Simulation summary

Crystal	System	Theory	Energy of the slab's highest occupied state with respect to vacuum after reaction and desorption of any gaseous byproduct [eV]	Lowest unoccupied energy level of the product slab with respect to vacuum, without any gaseous by-product [eV]	Outward dipole of the supercell after the reaction and removal of any gaseous by-product, minus that of the pre-reaction surface [e Å]
α-cristobalite SiO2(101) surface with 4.9 single silanol groups/nm²	reaction O-W(NtBu)2(NMe2)* + H → O-W(NtBu)2* + HNMe2 (ligand's removal by a hydrogen atom; following O-H* + W(NtBu)2(NMe2)2 → O-W(NtBu)2(NMe2)* + HNMe2; the grafted W is bonded to one O of the surface), simulation cell of area 1.63 nm²	r2SCAN+rVV10	-5.45	-2.90	-0.23